Computed values

Co4GaSe8 (I-4m2), Te substituting for Se (4-fold site), 1 in 16 by r²SCAN+rVV10 => N(E) within ~0.4 eV of E_F 0.472 states/eV per atom